First-principles data

* GaB₄AsSb₄ (space group Cm), (001) biaxial strain, ε = -1.2%: PBEsol density of states N(E) averaged over approximately E_F ± 0.2 eV 0.075 states/eV per atom, strain energy per atom 3.450 meV atom⁻¹, average in-plane normal stress (+ tensile, − compressive) -2.310 GPa
* Pd₄Ag₅ (space group C2/m), (001) biaxial strain, ε = -0.75%: PBEsol density of states N(E) averaged over approximately E_F ± 0.2 eV 0.350 states/eV per atom, strain energy per atom 1.083 meV atom⁻¹, average in-plane normal stress (+ tensile, − compressive) -1.486 GPa
* Hf3Rh4Ni (space group P4/mmm), on the lattice of Ti3Rh4Ni: r2SCAN (remark: doubtful: the average over energy may be far from the value at the Fermi level itself, and can even change the other way) density of states N(E) averaged over approximately E_F ± 0.2 eV 0.396 states/eV per atom
* Au₂AlBO₄ (space group I4̄): vdW-DF2 density of states N(E) averaged over approximately E_F ± 0.2 eV 0.526 states/eV per atom
* W₃CP (space group Cmcm): r2SCAN density of states N(E) averaged over approximately E_F ± 0.2 eV 0.524 states/eV per atom
* TaNiGa (space group P-62m): rSCAN density of states N(E) averaged over approximately E_F ± 0.2 eV 0.424 states/eV per atom
* ZrMnGe (space group I4/mmm), +0.75% uniaxial strain parallel to [001]: PBEsol density of states N(E) averaged over approximately E_F ± 0.2 eV 0.725 states/eV per atom, spin polarisation of the electronic states near the Fermi level 26.19 %, maximum atom-resolved spin moment 1.938 Bohr magnetons, MCA energy (positive for easy-axis anisotropy) 0.111 meV atom⁻¹, K_MCA (> 0 for an easy axis) 1.120 MJ/m³, orbital moment m_orb of the most strongly magnetic element 0.014 Bohr magnetons
* Fe₃Ni₅ (space group P4/mmm), under 9 GPa pressure: LDA density of states N(E) averaged over approximately E_F ± 0.2 eV 0.836 states/eV per atom, spin polarisation of the electronic states near the Fermi level -39.55 %, maximum atom-resolved spin moment 2.453 Bohr magnetons
* ε-tungsten hemicarbide, (112̄0) biaxial strain, ε = -2%: r2SCAN density of states N(E) averaged over approximately E_F ± 0.2 eV 0.535 states/eV per atom, strain energy per atom 19.99 meV atom⁻¹, average in-plane normal stress (+ tensile, − compressive) -13.07 GPa
* Zr₂Mo₃Ni (space group R3̄m): HSE06 density of states N(E) averaged over approximately E_F ± 0.2 eV 0.750 states/eV per atom
* LaMn₂GeSi (space group I4mm): MS-PBEl density of states N(E) averaged over approximately E_F ± 0.2 eV 0.612 states/eV per atom, spin polarisation of the electronic states near the Fermi level -47.23 %, maximum atom-resolved spin moment 2.380 Bohr magnetons
* Cr₇Ge (space group Pm3̄), (111) biaxial strain, ε = +1%: LDA density of states N(E) averaged over approximately E_F ± 0.2 eV 0.989 states/eV per atom
* MoTaS2Se2 (space group P-6m2): LDA density of states N(E) averaged over approximately E_F ± 0.2 eV 0.475 states/eV per atom
* TiSb₃P (space group Pm), +1% uniaxial strain parallel to [010]: HSE06 density of states N(E) averaged over approximately E_F ± 0.2 eV 0.456 states/eV per atom, strain energy per atom 0.768 meV atom⁻¹, applied uniaxial stress (σ > 0 for tension) 1.006 GPa
* AlMo₅ (space group Cmmm), (010) biaxial strain, ε = -0.75%: HSEsol density of states N(E) averaged over approximately E_F ± 0.2 eV 0.624 states/eV per atom, strain energy per atom 1.988 meV atom⁻¹, average in-plane normal stress (+ tensile, − compressive) -2.807 GPa
* NiTaMo₄ (space group Cmmm): rMS-RPBEl density of states N(E) averaged over approximately E_F ± 0.2 eV 1.083 states/eV per atom
* SrCuS2 (space group Cmcm): r2SCAN density of states N(E) averaged over approximately E_F ± 0.2 eV 0.143 states/eV per atom
* Y2AuPd3 (space group P4mm), +1.5% uniaxial strain along [100]: HSE06 (remark: doubtful) density of states N(E) averaged over approximately E_F ± 0.2 eV 0.314 states/eV per atom
* Ta₆CuP₂ (space group P6̄2m): LDA density of states N(E) averaged over approximately E_F ± 0.2 eV 0.699 states/eV per atom
* Cu3Ni3Cd2 (space group Pmmm): r2SCAN density of states N(E) averaged over approximately E_F ± 0.2 eV 0.486 states/eV per atom, Voigt–Reuss–Hill shear modulus 57.03 GPa, E_Hill 151.8 GPa, isotropic Poisson ratio (VRH) 0.330, longitudinal acoustic velocity (polycrystalline average) 4.869 km s⁻¹, v_t (polycrystal) 2.450 km s⁻¹
* Zr₂FeIn (space group P4/mmm): PBEsol density of states N(E) averaged over approximately E_F ± 0.2 eV 0.769 states/eV per atom, mean carrier speed at the Fermi energy 3.022 10⁵ m/s, spin polarisation of the electronic states near the Fermi level 25.47 %, maximum atom-resolved spin moment 1.089 Bohr magnetons
* TiMoTaC₃ (space group P3m1), under 12 GPa pressure: vdW-DF3-opt2 density of states N(E) averaged over approximately E_F ± 0.2 eV 0.380 states/eV per atom
* Co₆Ru (space group C2/m): PBEsol density of states N(E) averaged over approximately E_F ± 0.2 eV 1.442 states/eV per atom, spin polarisation of the electronic states near the Fermi level -32.95 %, maximum atom-resolved spin moment 1.710 Bohr magnetons
* MnRuBr₆ (space group C2/m), (010) biaxial strain, ε = -0.8%: r2SCAN+rVV10 density of states N(E) averaged over approximately E_F ± 0.2 eV 0.353 states/eV per atom, spin polarisation of the electronic states near the Fermi level -12.25 %, maximum atom-resolved spin moment 4.396 Bohr magnetons, strain energy per atom 0.861 meV atom⁻¹, average in-plane normal stress (+ tensile, − compressive) -0.546 GPa